First-principles data

We ran one-shot HSE06 on r2SCAN+rVV10 orbitals and geometries on a free-standing HfO2 slab (parent phase: polar orthorhombic Pca21, orientation: (100), cation layers: 4) (uncapped clean surfaces, c-axis polar) (remark: this method missed its lab check; the k-mesh can miss a band edge) and found that its bulk-referenced ionization potential (average of the two surfaces) is 8.70 eV.
When a free-standing (111) film of 5 cation layers cut from cubic (fluorite, Fm-3m) CeO2 (with 1 NH3 taken up on each face per 51 Å² cell) is calculated with one-shot HSE06 on r2SCAN+rVV10 orbitals and geometries (remark: not checked against measurements; sensitive to the arrangement of H; the k-mesh can miss a band edge), the ionisation energy I (mean of top and bottom faces) is 5.92 eV.
We ran HSE06 on r2SCAN+rVV10 geometries on a free-standing Hf0.5Zr0.5O2 slab (parent phase: polar orthorhombic Pca21, orientation: (001), cation layers: 6) (polar c axis, alternating Hf and Zr planes, 1×2 supercell, 3 F⁻ adsorbed on the positive surface and 3 O replaced by F on the negative surface per 53 Å² cell) (remark: this method missed its lab check; it may have no barrier to the lower form; only metastable; the k-mesh can miss a band edge) and found that its ionization energy (IE) from the bulk VBM at the face with positive polarization charge is 8.45 eV and its ionization energy (IE) from the bulk VBM at the face with negative polarization charge is 8.56 eV.
We ran r2SCAN+rVV10 on a free-standing (101) slab of monoclinic (P21/c) ZrO2 with 3 cation layers (clean slab) (remark: the same calculation in HSE06 missed its lab check; it may have no barrier to the lower form; only metastable; the k-mesh can miss a band edge) and found that its bulk-referenced ionization potential (average of the two surfaces) is 7.56 eV.
When a freestanding (10-10)-oriented film of wurtzite ZnO (P63mc, 6 cation layers thick) (2×1 cell, with 1 × (O replaced by 2 F) on each face per 34 Å² cell) is calculated with one-shot HSE06 on r2SCAN+rVV10 orbitals and geometries (remark: this method missed its lab check; the k-mesh can miss a band edge), the bulk-referenced ionization potential (average of the two surfaces) is 8.12 eV.
When free-standing TiO2 in the rutile structure (P42/mnm, (110) slab, thickness = 4 cation layers) ((2×1) cell, 2 HCl(ads)/38 Å² on each side) is calculated with one-shot HSE06 on r2SCAN+rVV10 orbitals and geometries (remark: this method missed its lab check; sensitive to the arrangement of H; the k-mesh can miss a band edge), the bulk-referenced ionization potential (average of the two surfaces) is 8.15 eV.